Simulation summary

- Cd3 S1 Se4 Zn2 (Cm), neutral selenium-site vacancy (V_Se) (next to 3 Cd and 1 Zn), 30-atom cell: LDA calculated largest energy gap near the Fermi level 0.739 eV, calculated energy separation between the highest filled and lowest empty states 0.739 eV
- Au1 La1 Y1 Zn1(110) (P4mm), 7.7 Å film: vdW-DF-C09 work function Φ 2.6 eV
- Al1 Co1 Fe1 (P3m1), neutral iron-site vacancy (V_Fe) (8-fold site), 36-atom cell: r2SCAN (remark: doubtful) total magnetization of the cell 40.48 Bohr magnetons
- Ba2 Ga4 Mg1 Zn3 (P4̄m2), neutral native barium interstitial (Baᵢ), 30-atom cell, from the pure elements: r2SCAN ΔEf 3.2 eV
- Au2 Y3 Zn1(110) (P4/mmm), 12.6 Å film: PET-OMAD-S (machine-learned potential) surface formation energy 1.0 J m⁻²
- MoP (I41md), (110) surface, 7.9 Å film: r2SCAN+SOC electronic density of states near the Fermi level (within about 0.2 eV) 0.764 states/eV per atom
- HfNb2Ti3C6 (C2/m), Si substituting for C (site 2 of 2), 1 in 18: OFR2 (remark: doubtful: it includes the strain energy of another functional's geometry) ΔE_sub 3.3 eV
- Co4 Ni1 Pt4 (I4/mmm): HSE06 calculated E_gap 0.0 eV
- Ti6Ni2N (C2/m): r2SCAN electronic density of states near the Fermi level (within about 0.2 eV) 0.792 states/eV per atom
- In3Al3PAs5 (R3): r2SCAN lattice parameter a 7.152 Å, length of lattice vector c 20.41 Å
- Pb4 Se2 Sn1 Te3(100) (I4mm), 6.7 Å film: PBEsol surface formation energy 0.5 J m⁻²
- Ag5 Al6 (C2/m), germanium substituting for aluminum (Ge_Al) (next to 2 Ag and 10 Al), 1 in 18: r2SCAN+SOC ΔE_sub 0.6 eV
- Co1 Cs2 O4 Si1 (Cmc2₁), boron substituting for silicon (B_Si), 1 in 4: HISS (remark: doubtful) calculated largest energy gap near the Fermi level 3.526 eV
- Ir4 Nb3 Zn1(110) (P4/mmm), 6.1 Å film: PET-OMat-S (machine-learned potential) surface formation energy 2.4 J m⁻²
- B-tantala, germanium substituting for tantalum (Ge_Ta), 1 in 8: HSE06 calculated largest energy gap near the Fermi level 2.429 eV, calculated energy separation between the highest filled and lowest empty states 2.217 eV, total magnetization of the cell 1 Bohr magnetons, max. atomic spin moment ms 0.814 Bohr magnetons [lab value: Ta2O5 (phase not stated): band gap = 4.0 eV (n-type)]
- Al2 Mn1 O8 W1 (Cmmm), neutral antisite manganese on the aluminum sublattice (Mn_Al), 48-atom cell: rMS-RPBEl total magnetization of the cell 16 Bohr magnetons, max. atomic spin moment ms 3.392 Bohr magnetons